First-principles data

| Formula | Space group | System | Theory | Remark | Nearest-neighbour distance d$_{NN}$ of K (neighbour: F), charge +1 [Å] |
|---|---|---|---|---|---|
| CaF2 | Fm-3m | interstitial K | DD-RSH-CAM | this charge state isn't settled | 2.40 |